transition-state theory on ωB97M-V//r2SCAN+rVV10 predicts that tetrakis(dimethylamido)molybdenum adsorbed on amorphous SiO2 with 4.1 OH per nm² (1.45 nm² cell) (remark: not checked against measurements; one patch of a glass that a learned potential made; the slab has a lower form) has an Ea(molecular desorption, 250 °C) in the Arrhenius rate law of 1.22 eV, a base-10 logarithm of the rate constant for desorption of the intact molecule in s⁻¹ at 150 °C of 5.1, a base-10 logarithm of the rate constant for desorption of the intact molecule in s⁻¹ at 250 °C of 7.9, a base-10 logarithm of the rate constant for desorption of the intact molecule in s⁻¹ at 350 °C of 9.8 and a base-10 logarithm of the rate constant for desorption of the intact molecule in s⁻¹ at 450 °C of 11.1.
transition-state theory on r2SCAN+rVV10 predicts that bis(cyclopentadienyl)dimethylhafnium adsorbed on a full inhibitor layer of acetylacetone (enol) (bound by Hacac + OH* → C5H7O2* + H2O; 3.3 per nm²), less one molecule per cell, on amorphous HfO2 with 6.7 OH per nm² (1.19 nm² cell) (remark: not checked against measurements; one patch of a glass that a learned potential made; with estimated vibrations) has an Ea(molecular desorption, 250 °C) in the Arrhenius rate law of 0.51 eV, a log10 of the frequency factor for molecular desorption in s⁻¹ at 250 °C of 17.8, a base-10 logarithm of the rate constant for desorption of the intact molecule in s⁻¹ at 150 °C of 11.7 and a base-10 logarithm of the rate constant for desorption of the intact molecule in s⁻¹ at 250 °C of 12.9.
transition-state theory on rev-vdW-DF2//r2SCAN+rVV10 predicts that (cyclopentadienyl)tris(dimethylamido)hafnium adsorbed on a full inhibitor layer of isopropanol (bound by iPrOH → C3H7O* + ½ H2; 3.8 per nm²), less one molecule per cell, on bare ruthenium(0001) (1.57 nm² cell) (remark: not checked against measurements; with estimated vibrations) has an Ea(molecular desorption, 250 °C) in the Arrhenius rate law of 1.18 eV, a base-10 logarithm of the rate constant for desorption of the intact molecule in s⁻¹ at 150 °C of 9.8 and a base-10 logarithm of the rate constant for desorption of the intact molecule in s⁻¹ at 250 °C of 12.5.
transition-state theory on rev-vdW-DF2//r2SCAN+rVV10 gives tricarbonyl(trimethylenemethane)ruthenium adsorbed on a full inhibitor layer of benzenethiol (bound by PhSH → C6H5S* + ½ H2; 2.8 per nm²), less one molecule per cell, on TiN (100), bare (1.78 nm² cell) (remark: not checked against measurements; its electronic state is in doubt; with estimated vibrations) an Ea(molecular desorption, 250 °C) in the Arrhenius rate law of 0.88 eV, a base-10 logarithm of the rate constant for desorption of the intact molecule in s⁻¹ at 150 °C of 8.8, a base-10 logarithm of the rate constant for desorption of the intact molecule in s⁻¹ at 250 °C of 10.9 and a base-10 logarithm of the rate constant for desorption of the intact molecule in s⁻¹ at 350 °C of 12.2.